First-principles data

LaInSeS [Pm]
functional: LC-ωPBE+SOC
volume: 25.0 Å3/atom

ScTiP2 [P4/mmm]
functional: hybrid DFT (HSE06)
volume: 16.7 Å3/atom

CoIrV [P63/mmc], +1.5% biaxial strain in the (0001) plane
functional: DFT (PBEsol)
volume: 12.4 Å3/atom

Ni3Rh2 [Immm], -1.5% biaxial strain in the (100) plane
functional: DFT (PBEsol)
remark: doubtful: two programs disagree under PBEsol
average in-plane normal stress (+ tensile, − compressive): -5.369 GPa

Mo2ZrTe6 [P-31m]
functional: r2SCAN+rVV10
enthalpy of formation: -0.39 eV/atom

InZn2AgSe4 [I-42m]
functional: DFT (PBEsol)
calculated direct band gap: 0.402 eV

Pt3Cd2Cu [P-3m1]
functional: DFT (PBEsol)
calculated Eg: 0.00 eV

BiSnO2I [I4mm]
functional: DFT-LDA
volume: 20.9 Å3/atom